Simulation summary

SeTeW [Pm, no. 6], atomically thin sheet, 2L / HSE06@PBE / computed direct band gap: 1.633 eV
BiSb3Se4Te2 [Pm, no. 6], atomically thin sheet, 2L / HSE06@PBE / computed direct band gap: 0.861 eV
BaCuGaP2 [I-4m2, no. 119], (100) surface plane, 7.9 Å thin film / DFT-PBE / computed direct band gap: 0.288 eV
ordered Sn0.5Ge0.5O2 [P21/c, no. 14], (010) surface plane, 9.4 Å thin film / DFT-PBE / computed direct band gap: 1.531 eV
aluminum oxide [R-3, no. 148], (11-20) surface plane, 9.6 Å thin film / PBE0@PBE / computed direct band gap: 6.222 eV [expt.: bulk Al2O3 (α (sapphire), R-3c): band gap = 8.8 eV]
LiN3Si2 [Cmc21, no. 36], (110) surface plane, 4.6 Å thin film / PBE0@PBE / computed direct band gap: 5.484 eV
Al2AsP [Pmc21] / DFT-PBE / computed direct band gap: 1.766 eV
chalcopyrite copper aluminum disulfide [I-42d, no. 122], (110) surface plane, 5.7 Å thin film / DFT-PBEsol / computed direct band gap: 1.344 eV [expt.: bulk CuAlS2 (chalcopyrite, I-42d): band gap = 3.5 eV (direct)]